compound & space group & case & functional & remark & surface formation energy [J/m²] \\
\hline
Ba2C3Cs2O9 & #199 & (301) face & r2SCAN+rVV10 & may be polar & 0.60 \\
CoSbS & Pca21 & (010) surface, no spin & r2SCAN+rVV10 & - & 1.00 \\
Ni2HfGa & Fm-3m & (110) surface, no spin & r2SCAN & - & 1.80 \\
AlHf2 & #140 & (110) face & r2SCAN & - & 2.14 \\
Ag2STe2 & #12 & (10-1) face & r2SCAN+rVV10 & perhaps lowered by a distortion & 0.32 \\
Ba17Cr12GaS36 & #1 & (10-1) face & r2SCAN & may be polar & 0.59 \\
Ba4MgTa10O30 & Imm2 & (001) surface & r2SCAN & - & 1.11 \\
Co6FeMn5 & #65 & (150) face & r2SCAN & - & 2.34 \\
RbMo3Se3 & P63/m & (11-20) surface & r2SCAN & - & 0.26 \\
Ag2ZnSiS4 & Pc & (032) surface & r2SCAN & perhaps lowered by a distortion & 0.36 \\
Fe7W6 & #166 & (20-25) face & r2SCAN & - & 3.07 \\
Fe3GaPt4 & #47 & (001) face & r2SCAN & - & 1.84 \\
STeZn2 & #122 & (110) face & r2SCAN+rVV10 & - & 0.52 \\
AsO3Sc & #161 & (11-20) face & r2SCAN & - & 0.26 \\
Ti7Ta8CoC16 & P-1 & (30-2) surface, no spin & r2SCAN & - & 1.66 \\
Fe4GaMn & #156 & (01-11) face & r2SCAN & - & 1.91 \\
As2Hf3Ru3Sn & #189 & (10-10) face & r2SCAN & - & 1.86 \\
BLuPt2 & #180 & (20-21) face & r2SCAN & - & 1.92 \\
NbO5W & #2 & (011) face & r2SCAN+U & - & 0.94 \\
defect chalcopyrite HgIn2Te4 & #82 & (100) face & r2SCAN+rVV10 & - & 0.46 \\
F40FeIn7Mg8 & #5 & (40-1) face & r2SCAN & - & 0.62 \\
BaLa2N6Ta2 & #139 & (103) face & r2SCAN & - & 1.04 \\
mcbirneyite (Cu3O8V2) & - & (011) face & r2SCAN+U & - & 0.72 \\
Co3Mn5 & #65 & (111) face & r2SCAN & - & 2.56 \\